Simulation summary

Task: estimate the DFT-PBEsol result for Ru diffusion along the coincidence interface of Ir(111) with Ti-terminated TiN(111) (matched at 16:13 surface cells, rotated by 13.9°, TiN strained by 0.8% and 0.8%) (remark: the same calculation in r2SCAN missed its lab check; an idealized interface; metastable, as the host can rebuild around the defect).
Answer: energy difference between the substitutional Ru–vacancy pair on Ir sites and the most stable state of Ru there 1.47 eV